Computed values

Compound  Space group  Case  measured  Functional  Result
tungsten phosphide  P$\bar{6}$m2  -  -  DFT (r2SCAN)  density of states within about 0.2 eV of the Fermi energy 0.367 states/eV per atom; mean Fermi velocity ⟨v$_F$⟩ 6.963 10⁵ m/s
ordered Al$_2$Se$_{1.5}$Te$_{1.5}$  P2/m  -  -  PBE+D3(BJ)+SOC  density of states within about 0.2 eV of the Fermi energy 0.184 states/eV per atom
Fe-Ni compound FeNi  P3m1  -  Fe0.5Ni0.5 (alloy, Fm-3m): ordered moment = 2.6 μB (for Fe, neutron diffraction and magnetometry)  revPBE  density of states within about 0.2 eV of the Fermi energy 0.907 states/eV per atom; DOS spin polarization near E$_F$ -60.57 %; largest atomic spin magnetic moment 2.600 μB
RuCoNiGe6  P3m1  +1.8% shear strain between [1-100] and [0001]  -  DFT (PBE)  density of states within about 0.2 eV of the Fermi energy 0.445 states/eV per atom
CuS  P42/mmc  +0.5% uniaxial strain along [110]  -  DFT (PBE)  density of states within about 0.2 eV of the Fermi energy 0.398 states/eV per atom; mean Fermi velocity ⟨v$_F$⟩ 6.138 10⁵ m/s; strain-induced change in total energy 0.004 meV per atom; uniaxial stress (tension positive) 0.064 GPa
PtPd3Si4  P4mm  -  -  DFT (r2SCAN)  density of states within about 0.2 eV of the Fermi energy 0.219 states/eV per atom
TiNbGe2  Cmmm  +2.4% shear strain between [010] and [001]  -  DFT-LDA  density of states within about 0.2 eV of the Fermi energy 0.546 states/eV per atom
Zr4C3  R-3m  -  -  DFT (PBE)  density of states within about 0.2 eV of the Fermi energy 0.427 states/eV per atom
TiTaNb2Ru4  Amm2  at 4 GPa  -  DFT (PBE)  density of states within about 0.2 eV of the Fermi energy 0.933 states/eV per atom
Cu2NiSn  Cmcm  -1% biaxial strain in the (001) plane  -  DFT (PBE)  density of states within about 0.2 eV of the Fermi energy 0.450 states/eV per atom; strain-induced change in total energy 1.905 meV per atom; average in-plane normal stress (+ tensile, − compressive) -1.979 GPa
Nb-Mo-Co compound NbMoCo$_4$  F$\bar{4}$3m  -3.6% biaxial strain parallel to (001)  -  MS2  density of states within about 0.2 eV of the Fermi energy 1.442 states/eV per atom
tantalum tungsten sulfide (TaWS$_4$)  P$\bar{6}$m2  +3% biaxial strain parallel to (0001)  -  DFT-LDA  density of states within about 0.2 eV of the Fermi energy 0.412 states/eV per atom; strain-induced change in total energy 28.27 meV per atom; average in-plane normal stress (+ tensile, − compressive) 8.279 GPa
zirconium titanium niobium nitride (ZrTi$_2$Nb$_2$N$_5$)  R3m  +3% shear deformation between [0001] and [1$\bar{1}$00]  -  DFT (PBEsol)  density of states within about 0.2 eV of the Fermi energy 0.392 states/eV per atom
Fe-Co-Ni compound Fe$_2$CoNi  P4/mmm  -  -  DFT (PBE)  density of states within about 0.2 eV of the Fermi energy 1.203 states/eV per atom; DOS spin polarization near E$_F$ -73.04 %; largest atomic spin magnetic moment 2.821 μB
Lu-In compound LuIn$_3$  Pm$\bar{3}$m  -  -  DFT (PBEsol)  density of states within about 0.2 eV of the Fermi energy 0.421 states/eV per atom; Drude ħω_p (rms average over x, y and z) 6.651 eV; orientation-averaged ρλ product 10.61 10⁻¹⁶ Ω m²
Ti6InSb  P-6m2  at 7.5 GPa  -  SCAN  density of states within about 0.2 eV of the Fermi energy 0.962 states/eV per atom
ordered Mg$_{0.75}$Hg$_{0.25}$  Pm$\bar{3}$m  -  -  DFT (PBEsol)  density of states within about 0.2 eV of the Fermi energy 0.388 states/eV per atom; mean Fermi velocity ⟨v$_F$⟩ 10.57 10⁵ m/s; G$_{VRH}$ 19.03 GPa; Young's modulus E in the Hill approximation 50.29 GPa; elastic constant C$_{11}$ 62.78 GPa; elastic constant C$_{12}$ 38.89 GPa
platinum molybdenum selenide (PtMoSe$_4$)  P2/m  at 1 GPa  -  rev-vdW-DF2  density of states within about 0.2 eV of the Fermi energy 0.611 states/eV per atom
Ag-Al compound AgAl  P$\bar{6}$m2  -  -  DFT (PBE)  density of states within about 0.2 eV of the Fermi energy 0.247 states/eV per atom; mean Fermi velocity ⟨v$_F$⟩ 10.23 10⁵ m/s
ordered PbTe$_{0.5}$S$_{0.5}$  Fmmm  at 4 GPa  -  PW91  density of states within about 0.2 eV of the Fermi energy 0.306 states/eV per atom
CrPC  R$\bar{3}$m  -  -  r2SCAN+rVV10  density of states within about 0.2 eV of the Fermi energy 0.475 states/eV per atom
Ni-Ag-Sn compound Ni$_3$Ag$_3$Sn$_2$  Pmm2  -  -  DFT-LDA  density of states within about 0.2 eV of the Fermi energy 0.567 states/eV per atom
ordered Ta$_{0.5}$Nb$_{0.5}$N  P$\bar{6}$m2  +1% biaxial strain parallel to (0001)  -  DFT (PBEsol)  density of states within about 0.2 eV of the Fermi energy 0.204 states/eV per atom; mean Fermi velocity ⟨v$_F$⟩ 4.518 10⁵ m/s
selenium  Pm$\bar{3}$m  -  -  PBE+D3  density of states within about 0.2 eV of the Fermi energy 0.496 states/eV per atom; mean Fermi velocity ⟨v$_F$⟩ 15.89 10⁵ m/s; energy relative to the P3221 phase 125.8 meV per atom